Calculated properties

r²SCAN run on La2Pt2Sn [P4/mbm] finished: volume per atom = 24.8 A^3/atom
r2SCAN+rVV10 run on rhombohedral CdRb3Cs3I8 [R-3m] finished: distance to the convex hull = 57 meV per atom, cohesion energy = 2.69 eV per atom, density ρ = 3.69 g/cm^3, formation energy with SOC = -1.488 eV per atom